Computed values

Within r²SCAN+U, Mg14NiCrO16 (Pmmm, orthorhombic) is found to have a bulk over shear modulus of 1.36, a longitudinal sound speed of 9.23 km/s, a transverse sound speed of 5.62 km/s, a mean sound speed of 6.21 km/s, a Debye temperature of 877 K and a minimum lattice thermal conductivity of 2.6 W/(m K).
Y2ScMg8 (C2/m, monoclinic) was studied in r²SCAN (remark: metallic, and in good metals electrons carry most of the heat), where its bulk over shear modulus equals 2.09, its longitudinal sound speed equals 5.20 km/s, its transverse sound speed equals 2.81 km/s, its mean sound speed equals 3.14 km/s, its Debye temperature equals 322 K and its minimum lattice thermal conductivity equals 0.71 W/(m K).
Within r²SCAN, La2AgO4 (I4/mmm, tetragonal) (remark: metallic, and in good metals electrons carry most of the heat) is found to have a bulk over shear modulus of 2.34, a longitudinal sound speed of 5.40 km/s, a transverse sound speed of 2.81 km/s, a mean sound speed of 3.15 km/s, a Debye temperature of 378 K and a minimum lattice thermal conductivity of 1.0 W/(m K).
Fe3Co4 (R3m, rhombohedral) was studied in r²SCAN (remark: metallic, and in good metals electrons carry most of the heat), where its bulk over shear modulus equals 1.90, its longitudinal sound speed equals 6.30 km/s, its transverse sound speed equals 3.50 km/s, its mean sound speed equals 3.90 km/s, its Debye temperature equals 517 K and its minimum lattice thermal conductivity equals 1.5 W/(m K).
Within r²SCAN, La2Pt4Al5 (Fmmm, orthorhombic) (remark: metallic, and in good metals electrons carry most of the heat) is found to have a bulk over shear modulus of 2.37, a longitudinal sound speed of 4.56 km/s, a transverse sound speed of 2.37 km/s, a mean sound speed of 2.66 km/s, a Debye temperature of 294 K and a minimum lattice thermal conductivity of 0.72 W/(m K).
SrCaB5O9Cl·H2O (P1, triclinic) was studied in r²SCAN, where its bulk over shear modulus equals 1.66, its longitudinal sound speed equals 7.13 km/s, its transverse sound speed equals 4.12 km/s, its mean sound speed equals 4.57 km/s, its Debye temperature equals 623 K and its minimum lattice thermal conductivity equals 1.8 W/(m K).
Within r²SCAN, La2Mg6Ge3 (P-62m, hexagonal) (remark: metallic, and in good metals electrons carry most of the heat) is found to have a bulk over shear modulus of 1.31, a longitudinal sound speed of 5.22 km/s, a transverse sound speed of 3.21 km/s, a mean sound speed of 3.54 km/s, a Debye temperature of 368 K and a minimum lattice thermal conductivity of 0.79 W/(m K).
Pb2MgUO6 (P2_1/c, monoclinic) was studied in r²SCAN, where its bulk over shear modulus equals 2.01, its longitudinal sound speed equals 3.95 km/s, its transverse sound speed equals 2.16 km/s, its mean sound speed equals 2.41 km/s, its Debye temperature equals 296 K and its minimum lattice thermal conductivity equals 0.79 W/(m K).
Ta5GaSi2 (I4/mcm) was studied in r²SCAN (remark: metallic, and in good metals electrons carry most of the heat), where its bulk over shear modulus equals 1.53, its longitudinal sound speed equals 5.56 km/s, its transverse sound speed equals 3.29 km/s, its mean sound speed equals 3.64 km/s, its Debye temperature equals 429 K and its minimum lattice thermal conductivity equals 1.1 W/(m K).
Within r²SCAN, Mn2FeGeN (P4/mmm) (remark: metallic, and in good metals electrons carry most of the heat) is found to have a bulk over shear modulus of 1.83, a longitudinal sound speed of 5.43 km/s, a transverse sound speed of 3.05 km/s, a mean sound speed of 3.40 km/s, a Debye temperature of 439 K and a minimum lattice thermal conductivity of 1.2 W/(m K).
Within r²SCAN+rVV10, C4H4N6S4Zn (P212121) is found to have a bulk over shear modulus of 1.71, a longitudinal sound speed of 3.80 km/s, a transverse sound speed of 2.18 km/s, a mean sound speed of 2.42 km/s, a Debye temperature of 306 K and a minimum lattice thermal conductivity of 0.82 W/(m K).
RuRh5Pd2 (I4/mmm, tetragonal) was studied in r²SCAN (remark: metallic, and in good metals electrons carry most of the heat), where its bulk over shear modulus equals 1.97, its longitudinal sound speed equals 5.90 km/s, its transverse sound speed equals 3.25 km/s, its mean sound speed equals 3.62 km/s, its Debye temperature equals 447 K and its minimum lattice thermal conductivity equals 1.2 W/(m K).
Y2AlSb (Amm2) was studied in r²SCAN+rVV10 (remark: metallic, and in good metals electrons carry most of the heat), where its bulk over shear modulus equals 1.59, its longitudinal sound speed equals 5.08 km/s, its transverse sound speed equals 2.97 km/s, its mean sound speed equals 3.30 km/s, its Debye temperature equals 333 K and its minimum lattice thermal conductivity equals 0.71 W/(m K).
Sb2O5 (Cmmm, orthorhombic) was studied in r²SCAN, where its bulk over shear modulus equals 2.24, its longitudinal sound speed equals 7.32 km/s, its transverse sound speed equals 3.87 km/s, its mean sound speed equals 4.33 km/s, its Debye temperature equals 541 K and its minimum lattice thermal conductivity equals 1.5 W/(m K).
Pd5Au4 (C2/m) was studied in r²SCAN (remark: metallic, and in good metals electrons carry most of the heat), where its bulk over shear modulus equals 5.18, its longitudinal sound speed equals 3.76 km/s, its transverse sound speed equals 1.47 km/s, its mean sound speed equals 1.67 km/s, its Debye temperature equals 197 K and its minimum lattice thermal conductivity equals 0.59 W/(m K).
Within r²SCAN, Ca5Bi (Cmmm, orthorhombic) (remark: metallic, and in good metals electrons carry most of the heat) is found to have a bulk over shear modulus of 1.47, a longitudinal sound speed of 3.75 km/s, a transverse sound speed of 2.24 km/s, a mean sound speed of 2.48 km/s, a Debye temperature of 223 K and a minimum lattice thermal conductivity of 0.42 W/(m K).